Calculated properties

Task: estimate the r²SCAN+rVV10 result for an unsupported (011) nanosheet comprising 12 cationic layers of orthorhombic Pca21-ZrO2 (P_s along c, 1 × (OH⁻ on the + face, H⁺ on the − face) adsorbed per cell of area 38 Å²) (remark: not checked against measurements).
Answer: average M–O_2c bond length on the positive polar face 1.99 Å, average Bader charge of 2-fold coordinated O on the positive polar surface -1.26 e, average M–O_3c bond length on the positive polar face 2.11 Å, average Bader charge of 3-fold coordinated O on the positive polar surface -1.30 e, ⟨d(M–OH)⟩ for OH bound to 1 cation on the P+ face 1.94 Å and mean q_Bader of OH bound to 1 cation (P+ surface) -0.64 e

Q: What does r²SCAN+rVV10 give for a free-standing (100) film of 4 cation layers cut from cubic (Fm-3m) HfO2 (bare) (remark: not checked against measurements; the film left that phase as it relaxed, and what it became depends on the search)?
A: The average bond length d_avg of surface O coordinated to 2 metal atoms is 2.01 Å, the average Bader charge on surface O atoms bonded to 2 cations is -1.27 e, the average bond length d_avg of surface O coordinated to 3 metal atoms is 2.05 Å, the average Bader charge on surface O atoms bonded to 3 cations is -1.28 e, the average bond length d_avg of surface O coordinated to 4 metal atoms is 2.22 Å and the average Bader charge on surface O atoms bonded to 4 cations is -1.35 e.

Task: estimate the r²SCAN+rVV10 result for a free-standing (100) film of 6 cation layers cut from polar orthorhombic (Pca21) Hf0.5Zr0.5O2 (polar axis c, Hf and Zr in alternate planes, with 1 × (O added as a peroxide) on each face per 26 Å² cell) (remark: not checked against measurements).
Answer: average M–O_2c bond length on the positive polar face 2.01 Å, average Bader charge of 2-fold coordinated O on the positive polar surface -1.24 e, average M–O_3c bond length on the positive polar face 2.10 Å, average Bader charge of 3-fold coordinated O on the positive polar surface -1.31 e, average M–O_4c bond length on the positive polar face 2.23 Å and average Bader charge of 4-fold coordinated O on the positive polar surface -1.34 e

Q: What does r²SCAN+rVV10 give for a free-standing (101) film of 6 cation layers cut from rutile (P42/mnm) TiO2 (bare) (remark: not checked against measurements)?
A: The average bond length d_avg of surface O coordinated to 2 metal atoms is 1.84 Å, the average Bader charge on surface O atoms bonded to 2 cations is -1.10 e, the average bond length d_avg of surface O coordinated to 3 metal atoms is 2.01 Å and the average Bader charge on surface O atoms bonded to 3 cations is -1.21 e.